Computed values

Compound	Symmetry	Case	Functional	Remark	Result
beta-Si₃N₄	-	Cr dopant on a Si site (CrSi), charge +1, spin 1/2, about Cs symmetry, nucleus: N with 2 Si at 1.76 to 1.77 Å and 1 Cr at 1.77 Å, 1.77 Å from the atom with the most spin, mean of 3 alike	PBEsol on HSE06 geometries	-	isotropic ¹⁴N hyperfine coupling a -5.78 MHz; axial ¹⁴N hyperfine coupling b (A∥ = a + 2b) -2.02 MHz; quadrupole coupling eQVzz/h of ¹⁴N -0.48 MHz; net spin on the atom (in its Voronoi cell) -0.021 electrons
AlN	-	C dopant on a N site paired with a N-site vacancy (CN–VN), charge +3, spin 1/2, about Cs symmetry, nucleus: N with 4 Al at 1.88 to 1.92 Å, 3.08 Å from the atom with the most spin, mean of 2 alike	r2SCAN on HSE06 geometries	in a test radical the isotropic part was over 25% off the all-electron value	isotropic ¹⁴N hyperfine coupling a 7.62 MHz; axial ¹⁴N hyperfine coupling b (A∥ = a + 2b) 3.75 MHz
Si2N2O	Cmc21	Sb on Si's site, charge 0, spin 1/2, about C1 symmetry, nucleus: N with 2 Si at 1.71 to 1.72 Å and 1 Sb at 1.99 Å, 1.99 Å from the atom with the most spin	DD-PBE0 on HSE06 geometries	-	isotropic ¹⁴N hyperfine coupling a 19.2 MHz; axial ¹⁴N hyperfine coupling b (A∥ = a + 2b) 3.16 MHz; quadrupole coupling eQVzz/h of ¹⁴N -2.65 MHz; net spin on the atom (in its Voronoi cell) 0.057 electrons
m-HfO₂	-	F dopant on an O site paired with a N dopant on an O site (FO–NO), charge +1, spin 1/2, on the O site with 3 Hf at a mean 2.08 Å and the O site with 3 Hf at a mean 2.08 Å, about C1 symmetry, nucleus: N with 3 Hf at 2.10 to 2.18 Å, part of the defect and with the most spin	r2SCAN on HSE06 geometries	this charge is never the stable one; in a test radical the isotropic part was over 25% off the all-electron value	isotropic ¹⁴N hyperfine coupling a 40.4 MHz; axial ¹⁴N hyperfine coupling b (A∥ = a + 2b) 36.0 MHz
GaN	-	Mg dopant on a Ga site (MgGa), charge 0, spin 1/2, about C1 symmetry, nucleus: N with 4 Ga at 1.94 to 1.96 Å, 3.13 Å from the atom with the most spin, mean of 2 alike	r2SCAN on HSE06 geometries	may not be the lowest state of this charge; the cell is far too small for this state; in a test radical the isotropic part was over 25% off the all-electron value	isotropic ¹⁴N hyperfine coupling a 1.23 MHz; axial ¹⁴N hyperfine coupling b (A∥ = a + 2b) 1.26 MHz
Si	-	substitutional Sb paired with the N interstitial (Sb_Si–Nᵢ), charge +1, spin 1/2, about Cs symmetry, nucleus: N with 3 Si at 1.73 to 1.77 Å, part of the defect, 1.73 Å from the atom with the most spin	DD-PBE0 on HSE06 geometries	sensitive to the k-mesh; rough, as it's sensitive to the k-mesh	isotropic ¹⁴N hyperfine coupling a 3.60 MHz; axial ¹⁴N hyperfine coupling b (A∥ = a + 2b) 0.87 MHz
theta-Al₂O₃	C2/m	N dopant on an O site (NO), charge 0, spin 1/2, on the O site with 3 Al at a mean 1.79 Å, about Cs symmetry, nucleus: N with 3 Al at 1.82 to 1.91 Å, part of the defect and with the most spin	r2SCAN on HSE06 geometries	in a test radical the isotropic part was over 25% off the all-electron value	isotropic ¹⁴N hyperfine coupling a 48.4 MHz; axial ¹⁴N hyperfine coupling b (A∥ = a + 2b) 39.8 MHz